First-principles data

Within r2SCAN, a vacancy–H defect pair (V(O)–Hᵢ) in argutite (GeO₂) (charge +1, atom: O with 3 Ge at 1.79 to 1.88 Å, 3.9 Å from the defect) (remark: the H fills the vacancy) is found to have a net Bader charge on O in the ground state of -1.31 e and a change in O Bader charge relative to the perfect crystal of -0.02 e.

Al on La's site next to Hf on La's site in hexagonal La2O3 (P-3m1) (charge -1) was studied in r2SCAN, where its net atomic charge from Bader analysis for one O atom 3.6 Å from the center of the defect equals -1.42 e, its average Bader charge of 2 O atoms 3.7 Å from the defect center equals -1.42 e, its average Bader charge of 2 O atoms 4.1 Å from the defect center equals -1.41 e, its net atomic charge from Bader analysis for one La atom 4.3 Å from the center of the defect equals 2.09 e, its net atomic charge from Bader analysis for one La atom 4.7 Å from the center of the defect equals 2.01 e and its net atomic charge from Bader analysis for one O atom 5.3 Å from the center of the defect equals -1.42 e.

Ca on Hf's site next to Sn on Hf's site in monoclinic HfO2 (P21/c) (charge -2) was studied in r2SCAN, where its net atomic charge from Bader analysis for one O atom 0.8 Å from the center of the defect equals -1.29 e, its net atomic charge from Bader analysis for one O atom 2.3 Å from the center of the defect equals -1.30 e, its net atomic charge from Bader analysis for one O atom 2.4 Å from the center of the defect equals -1.30 e, its net atomic charge from Bader analysis for one O atom 2.5 Å from the center of the defect equals -1.34 e, its net atomic charge from Bader analysis for one Hf atom 2.8 Å from the center of the defect equals 2.63 e and its 2-atom average QTAIM charge for the lower-valued of 2 kinds of O site 3.1 Å from the defect centre equals -1.31 e.

A Cl–Ga defect pair (Cl(O)–Ga(Al)) in alpha-Al₂O₃ (No. 167) (charge state +1) was studied in r2SCAN, where its average Bader charge of 4 O atoms 2.1 Å from the defect center equals -1.58 e, its average Bader charge of 2 Al atoms 2.4 Å from the defect center equals 2.50 e, its net atomic charge from Bader analysis for one O atom 2.8 Å from the center of the defect equals -1.67 e, its net atomic charge from Bader analysis for one O atom 2.9 Å from the center of the defect equals -1.55 e, its net atomic charge from Bader analysis for one Al atom 3.0 Å from the center of the defect equals 2.50 e and its average Bader charge of 2 O atoms 3.3 Å from the defect center equals -1.67 e.